First-principles data

Task: estimate the transition-state theory on rev-vdW-DF2//r2SCAN+rVV10 result for the reaction C6H15OSi* + H2O → C6H16OSi + OH* at a full inhibitor layer of butyl(dimethylamino)dimethylsilane (bound by SiMe2(nBu)(NMe2) + H* → SiC6H15* + C2H7N; 2.5 per nm²) on a-HfO2 with an OH site density of 6.7 sites/nm² (1.19 nm² cell, gas at 10 Pa) (remark: r2SCAN+rVV10 missed its lab check on layers' densities and losses; crowded by its periodic images; one patch of a glass that a learned potential made; other bonds change too; the loss may only thin the layer).
Answer: log10 of the net rate per site in s⁻¹, ignoring competing reactions (150 °C) 1.6, log10 of the net rate per site in s⁻¹, ignoring competing reactions (250 °C) 2.8, log10 of the net rate per site in s⁻¹, ignoring competing reactions (350 °C) 3.3 and log10 of the net rate per site in s⁻¹, ignoring competing reactions (450 °C) 3.1